Calculated properties

1. substitutional N at the O site in a-InGaZnO with In:Ga:Zn = 10:1:1, 3-fold O site, pre-defect bonds to In of 2.07/2.10/2.16 Å: r²SCAN (remark: a learned potential made the glass; not checked against measurements, and a related check on crystals missed; one site in one model; in a larger cell the conduction band may take its electrons) (+1/-1) CTL above the VBM 1.02 eV